* rhombohedral Bi3AsSe6 [R3m, #160], +1% biaxial strain in the (0001) plane: SevenNet-0+D3(BJ) (machine-learned potential) (remark: without LO-TO splitting) highest Γ-point phonon frequency 178 1/cm
* rhombohedral B2NP [R3m, #160], -0.75% biaxial strain in the (0001) plane: DFT-r2SCAN lowest optical phonon frequency at Γ (imaginary shown as negative) 203.4 1/cm
* FeB2 [Pnma], at 10 GPa: PBE0 computed Eg 1.85 eV
* Hf2ReS3Te3 [P3m1]: vdW-DF-cx mean density of states in a window of roughly ±0.2 eV centred on EF 0.406 states/eV per atom
* rhombohedral Na2LaO6I [R-3, #148], -2% biaxial strain in the (11-20) plane: DFT-r2SCAN lowest optical phonon frequency at Γ (imaginary shown as negative) 117.3 1/cm, average high-frequency dielectric constant 3.399, n_avg (long-wavelength limit, mean over directions) 1.844
* tetragonal Cu-Ag compound CuAg [I41/amd, #141]: DFT-HSE06 ΔEf 0.08 eV/atom
* rhombohedral Hf-Mo-Pt compound Hf2Mo3Pt [R-3m, #166]: DFT-PBEsol cell volume per atom 17.3 Å^3/atom
* Cr2GaC [R3m]: DFT-HSE06 ΔEf 0.37 eV/atom
* α-titanium: DFT-PBEsol (remark: without LO-TO splitting) highest Γ-point phonon frequency 194 1/cm
* tetragonal Ti3Pt3Ge2Sn [I-4m2, #119]: PET-OMAD-S (machine-learned potential) elastic stiffness constant C44 73.38 GPa, Hill-averaged Poisson ratio 0.326, polycrystalline longitudinal elastic wave velocity vl 4.758 km s⁻¹, transverse wave speed cT in a polycrystalline solid 2.416 km s⁻¹, θD from the mean sound velocity 307.8 K
* tetragonal Ti-Rh-Ir-Al compound TiRhIr2Al8 [P4/mmm, #123]: DFT-PBEsol (remark: without LO-TO splitting) highest Γ-point phonon frequency 417 1/cm
* monoclinic tin titanium oxide (SnTiO3) [P21/m, #11]: r²SCAN+rVV10 (remark: doubtful) average electron effective mass 3.48 m_e
* tetragonal W-Ta-Al compound W2TaAl [P42/mmc, #131]: DFT-PBEsol B0 242 GPa
* cubic Mg-La-Ag compound Mg2LaAg [F-43m, #216]: PET-OMAD-S (machine-learned potential) polycrystalline longitudinal elastic wave velocity vl 3.268 km s⁻¹, transverse wave speed cT in a polycrystalline solid 1.293 km s⁻¹, θD from the mean sound velocity 150.5 K
* rhombohedral strontium platinum germanide (SrPtGe2) [R-3m, #166]: MACE-MPA-0 (machine-learned potential) ΔEf -0.70 eV/atom
* monoclinic copper cobalt sulfide (CuCoS2) [P21/m, #11]: DFT-r2SCAN cell volume per atom 16.0 Å^3/atom
* cubic magnesium yttrium sulfide (MgY3S) [Pm-3m, #221]: DFT (LDA) mean density of states in a window of roughly ±0.2 eV centred on EF 0.870 states/eV per atom
* tetragonal Ta-Pt compound TaPt [P4/nmm, #129]: PET-OMat-S (machine-learned potential) elastic stiffness constant C44 112.8 GPa, Hill-averaged Poisson ratio 0.340
* orthorhombic Cd3Hg2S4Te [Imm2, #44], at 4 GPa: PET-MAD-S 1.6 (machine-learned potential) lowest optical phonon frequency at Γ (imaginary shown as negative) 16.14 1/cm
* monoclinic diiron boride (Fe2B) [C2/m, #12]: optB86b-vdW+SOC net magnetization 1.27 μ_B/atom [measured: Fe2B (CuAl2 type, I4/mcm): saturation moment per atom 1.27 μB]
* tetragonal niobium nitride (Nb4N5) [I4/m, #87], +1.6% biaxial strain in the (001) plane, other dimensions held: PET-MAD-S 1.6 (machine-learned potential) lowest optical phonon frequency at Γ (imaginary shown as negative) 99.41 1/cm
* Zr4CN3 [R-3m], at 3 GPa: DFT-PBEsol (remark: without LO-TO splitting) highest Γ-point phonon frequency 611 1/cm
* tetragonal AgCuZnSiTe4 [I-4, #82]: EV93 hole effective mass mh* harmonically averaged over directions 0.197 m_e
* hexagonal zirconium copper silicide (ZrCuSi) [P-6m2, #187]: DFT-HSE06 computed Eg 0.00 eV